DFT results

Crystal; Symmetry; Case; Method; Remark; Result
hafnium titanium selenide Hf2TiSe6; -; atomically thin sheet, +2% uniaxial strain along a shortest lattice vector; PBEsol; -; valence band maximum below the vacuum level 5.36 eV
PtTl4 intermetallic; Im-3m, cubic; at 4 GPa; r2SCAN; -; "cell length a 6.462 Å; volumetric mass density 12.46 g/cm3; mean distance to the closest neighbouring atom 2.798 Å; min. Tl–1NN distance 2.798 Å; maximum first-shell bond length around thallium 2.798 Å; volume change -7.635 %"
NbMoN2; P-3m1; -; LDA; -; lowest zone-centre optic mode frequency (negative when imaginary) 203.0 cm-1
CaSrTi2O6; P4/mmm; on the lattice of CaSrHf2O6; PBE; doubtful; reciprocal of the direction-averaged inverse hole effective mass 1.279 m₀